* Ti5Co6Cu [Immm, orthorhombic]: vdW-DF calculated band gap 0.00 eV
* C10H4Cl2N2S [P-1], at 1.5 GPa: mTASK calculated band gap 1.95 eV